Calculations on a Hf atom (bonded to 2 F at 1.92 to 2.14 Å and 4 O at 1.95 to 2.25 Å; bonded to the added F; 0.9 Å into the orthorhombic Hf0.5Zr0.5O2 from the interface) at an O vacancy with added 2 F (charge 0; at the interface) in a stack of orthorhombic Hf0.5Zr0.5O2(100) on amorphous SiO2 with HSE06 ΔSCF (remark: atoms' shifts narrowly missed their lab check; one small model of the interface; the alloy is an ordered stand-in; the frozen core made Hf's shifts 21% too large in test molecules) yield a Hf 4f binding-energy shift relative to the defect-free orthorhombic Hf$_{0.5}$Zr$_{0.5}$O$_2$ mean line of -0.15 eV. Calculations on a Hf atom (bonded to 6 O at 2.05 to 2.26 Å and 1 N at 2.09 Å; bonded to the added N; 3.2 Å into the monoclinic HfO2(010) from the electrode's outer plane) at N on O's site (1.7 Å into the monoclinic HfO2(010) from the electrode's outer plane) in a stack of sandwich of m-phase HfO$_2$(010) between molybdenum (110) slabs (oxygen content raised by 5.6 atoms per nm²) with PBEsol ΔSCF on r²SCAN geometries (remark: atoms' shifts narrowly missed their lab check; one small model of the interface; the frozen core made Hf's shifts 21% too large in test molecules) yield a Hf 4f binding energy shift with respect to the same atom without the defect of -0.32 eV, a ΔE$_B$^initial(Hf 4f) vs. the same atom without the defect of -0.20 eV and a Hf 4f chemical shift due to final-state effects, relative to the same atom in the defect-free system of -0.12 eV.